Simulation summary

PtNiGe2 [Pmn21], (100) surface, 3.6 Å film by PBEsol -> work function 5.0 eV
4H-Ag [P63/mmc], (0001) surface, 16.3 Å film by PBEsol -> work function 4.7 eV; vs measured: Ag (Fm-3m): work function = 4.3 eV (approximate)
MoGe(10-10) [P6/mmm], thickness t = 10.9 Å by PBE -> work function 4.2 eV
NbWCN [P3m1], (11-20) surface, 8.7 Å film by PBEsol -> work function 4.4 eV